Relaxed structures from a DFT study of the solute Bi on the (100) surface of Cu (Fm-3m); unreconstructed, with the step along [011], on the vicinal (9 -1 1) surface with terraces 11.4 Å wide, one Bi per 7.6 Å of step

They can include metastable forms, forms that only their symmetry keeps from distorting, and reference structures, such as a clean host or a free molecule. Many lattices were held, and may come from another functional.

A slab (1 Bi and 80 Cu atoms), relaxed in PBEsol with the first 39 atoms held:
81
Lattice="7.5721 0 0 3.786 11.4974 0 0 0 24.2" pbc="T T F"
Cu 1.262 2.078 5.507
Cu 3.786 2.078 5.507
Cu 6.31 2.078 5.507
Cu 3.786 4.571 5.898
Cu 6.31 4.571 5.898
Cu 8.834 4.571 5.898
Cu 3.786 7.065 6.29
Cu 6.31 7.065 6.29
Cu 8.834 7.065 6.29
Cu 3.786 9.558 6.682
Cu 6.31 9.558 6.682
Cu 8.834 9.558 6.682
Cu 2.524 0.554 7.074
Cu 5.048 0.554 7.074
Cu 7.572 0.554 7.074
Cu 2.524 3.048 7.466
Cu 5.048 3.048 7.466
Cu 7.572 3.048 7.466
Cu 2.524 5.541 7.857
Cu 5.048 5.541 7.857
Cu 7.572 5.541 7.857
Cu 5.048 8.034 8.249
Cu 7.572 8.034 8.249
Cu 10.096 8.034 8.249
Cu 5.048 10.528 8.641
Cu 7.572 10.528 8.641
Cu 10.096 10.528 8.641
Cu 1.262 1.524 9.033
Cu 3.786 1.524 9.033
Cu 6.31 1.524 9.033
Cu 3.786 4.017 9.425
Cu 6.31 4.017 9.425
Cu 8.834 4.017 9.425
Cu 3.786 6.511 9.816
Cu 6.31 6.511 9.816
Cu 8.834 6.511 9.816
Cu 3.786 9.004 10.208
Cu 6.31 9.004 10.208
Cu 8.834 9.004 10.208
Cu 0 0.001 10.605
Cu 5.048 0.001 10.605
Cu 6.31 11.496 10.601
Cu 2.524 2.483 11.003
Cu 5.041 2.488 11.007
Cu 7.579 2.488 11.007
Cu 2.524 4.977 11.382
Cu 5.043 4.976 11.38
Cu 7.577 4.976 11.38
Cu 2.524 7.483 11.778
Cu 5.041 7.47 11.778
Cu 7.579 7.47 11.778
Cu 5.048 9.974 12.169
Cu 7.572 9.974 12.169
Cu 10.096 9.994 12.177
Cu 1.263 0.949 12.58
Cu 3.785 0.949 12.58
Cu 6.31 0.96 12.592
Cu 6.31 3.455 12.945
Cu 1.282 3.461 12.981
Cu 3.767 3.461 12.981
Cu 3.766 5.932 13.347
Cu 6.31 5.944 13.32
Cu 8.854 5.932 13.347
Cu 6.31 8.431 13.717
Cu 3.787 8.455 13.712
Cu 8.834 8.455 13.712
Cu 6.31 10.942 14.169
Cu 3.796 10.989 14.187
Cu 8.824 10.989 14.187
Cu 2.524 1.877 14.5
Cu 5.054 1.961 14.496
Cu 7.566 1.961 14.496
Cu 5.093 4.436 14.868
Cu 7.527 4.436 14.868
Cu 5.053 6.904 15.236
Cu 7.567 6.904 15.236
Cu 2.524 6.984 15.262
Cu 5.044 9.357 15.586
Cu 7.576 9.357 15.586
Cu 10.096 9.413 15.576
Bi 2.524 4.318 15.677

A slab (1 Bi and 80 Cu atoms), relaxed in PBEsol with the first 39 atoms held:
81
Lattice="7.5721 0 0 3.786 11.4974 0 0 0 24.2" pbc="T T F"
Cu 1.262 2.078 5.507
Cu 3.786 2.078 5.507
Cu 6.31 2.078 5.507
Cu 3.786 4.571 5.898
Cu 6.31 4.571 5.898
Cu 8.834 4.571 5.898
Cu 3.786 7.065 6.29
Cu 6.31 7.065 6.29
Cu 8.834 7.065 6.29
Cu 3.786 9.558 6.682
Cu 6.31 9.558 6.682
Cu 8.834 9.558 6.682
Cu 2.524 0.554 7.074
Cu 5.048 0.554 7.074
Cu 7.572 0.554 7.074
Cu 2.524 3.048 7.466
Cu 5.048 3.048 7.466
Cu 7.572 3.048 7.466
Cu 2.524 5.541 7.857
Cu 5.048 5.541 7.857
Cu 7.572 5.541 7.857
Cu 5.048 8.034 8.249
Cu 7.572 8.034 8.249
Cu 10.096 8.034 8.249
Cu 5.048 10.528 8.641
Cu 7.572 10.528 8.641
Cu 10.096 10.528 8.641
Cu 1.262 1.524 9.033
Cu 3.786 1.524 9.033
Cu 6.31 1.524 9.033
Cu 3.786 4.017 9.425
Cu 6.31 4.017 9.425
Cu 8.834 4.017 9.425
Cu 3.786 6.511 9.816
Cu 6.31 6.511 9.816
Cu 8.834 6.511 9.816
Cu 3.786 9.004 10.208
Cu 6.31 9.004 10.208
Cu 8.834 9.004 10.208
Cu 6.315 11.49 10.622
Cu 8.834 11.492 10.615
Cu 11.353 11.49 10.622
Cu 2.522 2.465 11.002
Cu 5.048 2.474 11.007
Cu 7.574 2.465 11.002
Cu 2.519 4.974 11.365
Cu 5.048 4.987 11.361
Cu 7.577 4.974 11.365
Cu 2.521 7.479 11.766
Cu 5.048 7.485 11.758
Cu 7.575 7.479 11.766
Cu 5.048 9.98 12.204
Cu 7.586 9.975 12.202
Cu 10.083 9.975 12.202
Cu 1.262 0.921 12.614
Cu 3.806 0.936 12.611
Cu 6.29 0.936 12.611
Cu 3.774 3.479 12.916
Cu 6.322 3.479 12.916
Cu 1.262 3.415 12.954
Cu 8.834 5.903 13.315
Cu 3.784 5.957 13.307
Cu 6.312 5.957 13.307
Cu 3.781 8.429 13.706
Cu 6.315 8.429 13.706
Cu 8.834 8.405 13.714
Cu 3.743 10.947 14.216
Cu 6.353 10.947 14.216
Cu 2.531 1.924 14.504
Cu 7.565 1.924 14.504
Cu 5.048 2.172 14.478
Cu 2.532 4.384 14.84
Cu 7.564 4.384 14.84
Cu 5.048 4.544 14.854
Cu 2.524 6.826 15.226
Cu 7.572 6.826 15.226
Cu 5.048 6.959 15.242
Cu 7.533 9.214 15.627
Cu 10.135 9.214 15.627
Cu 5.048 9.371 15.587
Bi 8.834 11.484 15.7

A slab (1 Bi and 80 Cu atoms), relaxed in PBEsol with the first 39 atoms held:
81
Lattice="7.5721 0 0 3.786 11.4974 0 0 0 24.2" pbc="T T F"
Cu 1.262 2.078 5.507
Cu 3.786 2.078 5.507
Cu 6.31 2.078 5.507
Cu 3.786 4.571 5.898
Cu 6.31 4.571 5.898
Cu 8.834 4.571 5.898
Cu 3.786 7.065 6.29
Cu 6.31 7.065 6.29
Cu 8.834 7.065 6.29
Cu 3.786 9.558 6.682
Cu 6.31 9.558 6.682
Cu 8.834 9.558 6.682
Cu 2.524 0.554 7.074
Cu 5.048 0.554 7.074
Cu 7.572 0.554 7.074
Cu 2.524 3.048 7.466
Cu 5.048 3.048 7.466
Cu 7.572 3.048 7.466
Cu 2.524 5.541 7.857
Cu 5.048 5.541 7.857
Cu 7.572 5.541 7.857
Cu 5.048 8.034 8.249
Cu 7.572 8.034 8.249
Cu 10.096 8.034 8.249
Cu 5.048 10.528 8.641
Cu 7.572 10.528 8.641
Cu 10.096 10.528 8.641
Cu 1.262 1.524 9.033
Cu 3.786 1.524 9.033
Cu 6.31 1.524 9.033
Cu 3.786 4.017 9.425
Cu 6.31 4.017 9.425
Cu 8.834 4.017 9.425
Cu 3.786 6.511 9.816
Cu 6.31 6.511 9.816
Cu 8.834 6.511 9.816
Cu 3.786 9.004 10.208
Cu 6.31 9.004 10.208
Cu 8.834 9.004 10.208
Cu 0 -0.001 10.605
Cu 2.524 0 10.602
Cu 5.048 -0.001 10.605
Cu 2.524 2.475 11.003
Cu 5.047 2.485 10.996
Cu 7.573 2.485 10.996
Cu 2.524 4.972 11.38
Cu 5.049 4.979 11.382
Cu 7.571 4.979 11.382
Cu 2.524 7.477 11.768
Cu 5.043 7.483 11.78
Cu 7.577 7.483 11.78
Cu 5.044 9.979 12.178
Cu 7.576 9.979 12.178
Cu 10.096 9.982 12.19
Cu 1.254 0.938 12.59
Cu 3.794 0.938 12.59
Cu 6.31 0.95 12.584
Cu 1.262 3.447 12.952
Cu 3.787 3.447 12.952
Cu 6.31 3.453 12.954
Cu 3.784 5.949 13.332
Cu 8.836 5.949 13.332
Cu 6.31 5.955 13.334
Cu 6.31 8.45 13.706
Cu 3.767 8.456 13.728
Cu 8.853 8.456 13.728
Cu 3.782 10.975 14.208
Cu 6.31 10.969 14.171
Cu 8.839 10.975 14.208
Cu 2.524 1.946 14.484
Cu 5.05 1.96 14.49
Cu 7.571 1.96 14.49
Cu 2.524 4.429 14.85
Cu 5.045 4.44 14.851
Cu 7.575 4.44 14.851
Cu 5.052 6.915 15.236
Cu 7.568 6.915 15.236
Cu 2.524 6.887 15.255
Cu 5.105 9.366 15.603
Cu 7.515 9.366 15.603
Bi 10.096 9.456 16.22

A slab (1 Bi and 81 Cu atoms), relaxed in PBEsol with the first 39 atoms held:
82
Lattice="7.5721 0 0 3.786 11.4974 0 0 0 24.2" pbc="T T F"
Cu 1.262 2.078 5.507
Cu 3.786 2.078 5.507
Cu 6.31 2.078 5.507
Cu 3.786 4.571 5.898
Cu 6.31 4.571 5.898
Cu 8.834 4.571 5.898
Cu 3.786 7.065 6.29
Cu 6.31 7.065 6.29
Cu 8.834 7.065 6.29
Cu 3.786 9.558 6.682
Cu 6.31 9.558 6.682
Cu 8.834 9.558 6.682
Cu 2.524 0.554 7.074
Cu 5.048 0.554 7.074
Cu 7.572 0.554 7.074
Cu 2.524 3.048 7.466
Cu 5.048 3.048 7.466
Cu 7.572 3.048 7.466
Cu 2.524 5.541 7.857
Cu 5.048 5.541 7.857
Cu 7.572 5.541 7.857
Cu 5.048 8.034 8.249
Cu 7.572 8.034 8.249
Cu 10.096 8.034 8.249
Cu 5.048 10.528 8.641
Cu 7.572 10.528 8.641
Cu 10.096 10.528 8.641
Cu 1.262 1.524 9.033
Cu 3.786 1.524 9.033
Cu 6.31 1.524 9.033
Cu 3.786 4.017 9.425
Cu 6.31 4.017 9.425
Cu 8.834 4.017 9.425
Cu 3.786 6.511 9.816
Cu 6.31 6.511 9.816
Cu 8.834 6.511 9.816
Cu 3.786 9.004 10.208
Cu 6.31 9.004 10.208
Cu 8.834 9.004 10.208
Cu 2.524 0.002 10.599
Cu 5.05 -0.001 10.612
Cu 7.57 -0.001 10.612
Cu 2.524 2.491 10.996
Cu 5.049 2.484 11.008
Cu 7.571 2.484 11.008
Cu 2.524 4.972 11.386
Cu 5.047 4.982 11.381
Cu 7.573 4.982 11.381
Cu 2.524 7.47 11.77
Cu 5.053 7.483 11.778
Cu 7.567 7.483 11.778
Cu 5.045 9.983 12.179
Cu 7.575 9.983 12.179
Cu 10.096 9.975 12.187
Cu 1.266 0.961 12.581
Cu 3.782 0.961 12.581
Cu 6.31 0.956 12.594
Cu 1.252 3.444 12.969
Cu 3.796 3.444 12.969
Cu 6.31 3.451 12.966
Cu 3.787 5.939 13.335
Cu 8.833 5.939 13.335
Cu 6.31 5.954 13.337
Cu 3.783 8.438 13.718
Cu 8.837 8.438 13.718
Cu 6.31 8.466 13.739
Cu 3.831 10.962 14.172
Cu 6.31 10.971 14.184
Cu 8.789 10.962 14.172
Cu 2.524 1.946 14.5
Cu 5.026 1.97 14.557
Cu 7.594 1.97 14.557
Cu 2.524 4.423 14.862
Cu 5.049 4.45 14.87
Cu 7.571 4.45 14.87
Cu 2.524 6.909 15.236
Cu 5.043 6.926 15.24
Cu 7.577 6.926 15.24
Cu 10.096 9.345 15.628
Cu 5.043 9.376 15.617
Cu 7.577 9.376 15.617
Bi 6.31 0.426 16.368

A slab (1 Bi and 81 Cu atoms), relaxed in PBEsol with the first 39 atoms held:
82
Lattice="7.5721 0 0 3.786 11.4974 0 0 0 24.2" pbc="T T F"
Cu 1.262 2.078 5.507
Cu 3.786 2.078 5.507
Cu 6.31 2.078 5.507
Cu 3.786 4.571 5.898
Cu 6.31 4.571 5.898
Cu 8.834 4.571 5.898
Cu 3.786 7.065 6.29
Cu 6.31 7.065 6.29
Cu 8.834 7.065 6.29
Cu 3.786 9.558 6.682
Cu 6.31 9.558 6.682
Cu 8.834 9.558 6.682
Cu 2.524 0.554 7.074
Cu 5.048 0.554 7.074
Cu 7.572 0.554 7.074
Cu 2.524 3.048 7.466
Cu 5.048 3.048 7.466
Cu 7.572 3.048 7.466
Cu 2.524 5.541 7.857
Cu 5.048 5.541 7.857
Cu 7.572 5.541 7.857
Cu 5.048 8.034 8.249
Cu 7.572 8.034 8.249
Cu 10.096 8.034 8.249
Cu 5.048 10.528 8.641
Cu 7.572 10.528 8.641
Cu 10.096 10.528 8.641
Cu 1.262 1.524 9.033
Cu 3.786 1.524 9.033
Cu 6.31 1.524 9.033
Cu 3.786 4.017 9.425
Cu 6.31 4.017 9.425
Cu 8.834 4.017 9.425
Cu 3.786 6.511 9.816
Cu 6.31 6.511 9.816
Cu 8.834 6.511 9.816
Cu 3.786 9.004 10.208
Cu 6.31 9.004 10.208
Cu 8.834 9.004 10.208
Cu 5.048 0 10.601
Cu 3.787 11.496 10.605
Cu 6.309 11.496 10.605
Cu 2.522 2.481 11.01
Cu 5.048 2.485 11.001
Cu 7.574 2.481 11.01
Cu 2.521 4.975 11.39
Cu 5.048 4.979 11.379
Cu 7.575 4.975 11.39
Cu 2.523 7.48 11.775
Cu 5.048 7.481 11.769
Cu 7.573 7.48 11.775
Cu 5.048 9.977 12.179
Cu 7.572 9.985 12.178
Cu 10.096 9.985 12.178
Cu 1.262 0.951 12.593
Cu 3.785 0.954 12.589
Cu 6.311 0.954 12.589
Cu 1.262 3.45 12.974
Cu 3.783 3.451 12.96
Cu 6.313 3.451 12.96
Cu 3.782 5.942 13.33
Cu 6.314 5.942 13.33
Cu 8.834 5.943 13.341
Cu 3.787 8.441 13.718
Cu 6.309 8.441 13.718
Cu 8.834 8.453 13.715
Cu 3.788 10.954 14.186
Cu 6.309 10.954 14.186
Cu 8.834 10.982 14.192
Cu 2.564 1.905 14.534
Cu 7.532 1.905 14.534
Cu 5.048 1.958 14.502
Cu 5.048 4.429 14.861
Cu 2.567 4.471 14.92
Cu 7.53 4.471 14.92
Cu 2.526 6.928 15.243
Cu 5.048 6.89 15.234
Cu 7.57 6.928 15.243
Cu 5.048 9.344 15.593
Cu 7.576 9.373 15.589
Cu 10.093 9.373 15.589
Bi 1.262 2.912 16.584
